First-principles data

Within r2SCAN+rVV10//rev-vdW-DF2, Ni(CH3N(CH3)CH2CHN(CH3)CH3)Cl2 adsorbed on Ni(111) (remark: the same calculation in rev-vdW-DF2 missed its lab check; some starts fell apart, so it may be short-lived) is found to have an energy of formation from Ni(s), CH4(g), NH3(g), HCl(g) and H2(g) of 2.58 eV.
Cl occupying the oxygen site in amorphous 3:1:1 In-Ga-Zn oxide (averaged across sites, EF at the CBM, relative to half the Cl2 and half the O2 energies) was studied in HSE06 (relaxed in HSE06) (remark: a learned potential made the glass; not checked against measurements; some sites trap no further electrons), where its defect formation energy, q = +1 equals 1.32 eV.
Within optB88-vdW//rev-vdW-DF2, NH2NH on Ru(10-15) precovered with C6H10 (2,3-dimethylbutadiene) at 1.2 per nm² (1.69 nm² cell, dmbd: 2,3-dimethylbutadiene) (remark: the same calculation in rev-vdW-DF2 missed its lab check on clean surfaces) is found to have a formation energy relative to NH3(g) and H2(g) of 0.17 eV.
CH2CH(CH2)NC(CH3)NC(CH2)CH2 adsorbed on Al-terminated NiAl(100) was studied in rev-vdW-DF2 (remark: this method missed its lab check), where its E_f [CH4(g)/NH3(g)/H2(g) reference] equals 4.48 eV.
Within r2SCAN, interstitial O in non-crystalline In-Zn oxide of metal ratio In:Zn = 1:3 (at a site where it sits at charge 0 as a peroxide ion, one O bonded to Zn at 1.98 and 2.00 Å, the other O to Zn at 1.99 Å and In at 2.14 Å, EF at the CBM, referenced to ½O2) (remark: a learned potential made the glass; not checked against measurements, and a related check on crystals missed; one site in one model) is found to have a defect formation energy, q = 0 of 0.67 eV.
Within HSE06, F occupying the oxygen site in amorphous 1:3:2 In-Ga-Zn oxide (fourfold-coordinated O site, originally 1.85 Å from Ga, 2.06 and 2.12 Å from two In, 2.47 Å from Zn, Fermi level at the bottom of the conduction band, ½F2 and ½O2 as references) (remark: a learned potential made the glass; not checked against measurements; one site in one model; it settled at another place or with other bonds) is found to have a defect formation energy, q = +1 of -0.86 eV.
Within r2SCAN, O interstitial in amorphous InGaZnO4 (at a site where it rests at charge 0 as a peroxide ion, with O bonded to Ga at 1.94 Å, Ga at 2.32 Å, and O bonded to Ga at 1.89 Å, Zn at 2.27 Å, Zn at 2.36 Å, Fermi level at the conduction band minimum, against ½O2) (remark: a learned potential made the glass; not checked against measurements, and a related check on crystals missed; one site in one model) is found to have a defect formation energy, q = -2 of -1.07 eV.
substitutional N on the O site in amorphous Ga-Zn-O (Ga:Zn = 1:1) (O site originally coordinated by two Ga (1.85, 1.89 Å) and two Zn (2.12, 2.25 Å), Fermi level at the CBM, relative to ½N2 and ½O2) was studied in r2SCAN (remark: a learned potential made the glass; not checked against measurements, and a related check on crystals missed; one site in one model), where its defect formation energy, q = -1 equals 3.71 eV.
H interstitial near the o-HfO2(100)/a-SiO2 interface (1.0 Å into the amorphous SiO2 from interface 2, bonded to 1 O at charge +1, bonded to 1 Hf + 1 Si at charge -1, Fermi level at the VBM of orthorhombic HfO2, against H2 molecules) was studied in HISS (remark: one site in one model; not checked against measurements), where its formation energy (q = +1) equals -5.15 eV and its formation energy (q = -1) equals 5.32 eV.
HCO on I/Mo(110) at an I precoverage of 6.2 atoms/nm² (slab cell with a surface area of 1.12 nm²) was studied in r2SCAN+rVV10//rev-vdW-DF2 (remark: the same calculation in rev-vdW-DF2 missed its lab check on clean surfaces), where its E_f [CH4(g)/H2O(g)/H2(g) reference] equals 0.99 eV and its coverage-induced change in adsorption energy from the clean surface (positive if weaker) equals 0.74 eV.
Within r2SCAN, a near-interface P vacancy, Al2O3 on In-terminated (001) InP (2.0 Å into the InP from interface 1, the upper cation-terminated (001) face of InP against Al2O3, at a site bonded to 4 In, Fermi level at the VBM of InP, against black P) (remark: one site in one model; includes a wider rearrangement of the stack; not converged with the cell's size; not checked against measurements) is found to have a formation energy (q = -1) of 2.89 eV.
Within r2SCAN, O interstitial defect in the vicinity of the monoclinic ZrO2(001)/a-SiO2 interface (3.6 Å into the monoclinic ZrO2 from interface 1, bonded to 1 O + 3 Zr at charge +2, bonded to 3 Zr at charge -2, Fermi level at the VBM of monoclinic ZrO2, against O2 molecules) (remark: one site in one model; includes a wider rearrangement of the stack; the defect moves or rebonds away from this site; its depth differs with its charge; not checked against measurements) is found to have a formation energy (q = -2) of 3.25 eV.
Within r2SCAN+rVV10//rev-vdW-DF2, MoO(OH)Br2(ads) on the mixed Mo–Si termination of tetragonal MoSi2(110) (remark: the same calculation in rev-vdW-DF2 missed its lab check) is found to have a formation energy relative to Mo(s), HBr(g), H2O(g) and H2(g) of -4.97 eV.
interstitial H near the interface of nitrided SiO2 on Si(110) (d = 5.1 Å from interface 2 into the a-SiO2, q = +1: bonded to 1 O, q = -1: bonded to 1 Si, Fermi level at the valence-band maximum of Si, relative to H2 molecules) was studied in HISS (remark: one site in one model; not checked against measurements), where its formation energy (q = 0) equals 2.29 eV.
Within HSE06, V_O near the HfO2/InP(001) interface (In-terminated InP) (2.1 Å into the amorphous HfO2 from interface 1, the upper cation-terminated (001) face of InP against HfO2, at a site bonded to 3 Hf, Fermi level at the VBM of InP, against O2 molecules) (remark: one site in one model; includes a wider rearrangement of the stack; the carrier is trapped on other atoms nearby; not converged with the cell's size; not checked against measurements) is found to have a formation energy (q = 0) of 3.98 eV.
Within r2SCAN+rVV10, an O vacancy near the interface of an amorphous HfO2 layer on a MoS2 monolayer (in a-HfO2, 5.0 Å from interface 2, site bonded to 3 Hf, EF at the monolayer MoS2 VBM, referenced to molecular O2) (remark: one site in one model; the defect moves or rebonds away from this site; not converged with the cell's size; a lower structure may be missing; not checked against measurements) is found to have a formation energy (q = +2) of -0.50 eV.